Calculated properties

SrCa3O4 (Pm-3m), +3% biaxial strain in the (001) plane / HSE06+BSE / refractive index n at 589 nm with electron-hole interaction 2.018
monoclinic magnesium lead tin selenide MgPb2SnSe4 (C2/m, monoclinic), at a pressure of 3 GPa / HSE06 / lowest ω_opt(Γ) (< 0 if imaginary) 51.20 cm⁻¹
tetragonal Li5PS (P4/mmm, tetragonal) / r²SCAN / CBM effective mass 0.51 m_e
tetragonal barium rhodium antimonide BaRh2Sb2 (I4/mmm, tetragonal) / r²SCAN / lowest ω_opt(Γ) (< 0 if imaginary) 79.40 cm⁻¹
cubic NbAgCo4 intermetallic (F-43m, cubic) / LDA (VWN) / electronic DOS in a window of about ±0.2 eV centered on the Fermi energy 1.467 states/eV per atom / spin polarisation near the Fermi level -54.02 % / largest local spin magnetic moment μ_spin 0.744 μ_B
LaYO3 (C2/m) / PBEsol / atomic volume 15 Å³ per atom
rhombohedral Y2VIr3 intermetallic (R-3m, rhombohedral) / HSE06 / electronic DOS in a window of about ±0.2 eV centered on the Fermi energy 0.450 states/eV per atom
YCo2NiB (P4/mmm) / r2SCAN+rVV10 / formation energy per atom -0.3 eV/atom
trigonal InGa3P3As (P3m1, trigonal) / HISS / calculated energy gap 1.8 eV
cubic francium molybdenum silver bromide Fr2MoAgBr6 (Fm-3m, cubic) / HSE06 / formation energy per atom -1.2 eV/atom
trigonal niobium carbide Nb2C (P-3m1, trigonal), under uniaxial strain of -3.6% in the [0001] direction, other dimensions fixed / r²SCAN / average distance from each atom to its closest neighbor 2.179 Å / minimum first-shell distance around C 2.179 Å / maximum first-shell C–neighbour separation r_max 2.179 Å
orthorhombic In2Ga2P3Sb (Cmm2, orthorhombic) / LDA / formation energy per atom -0.2 eV/atom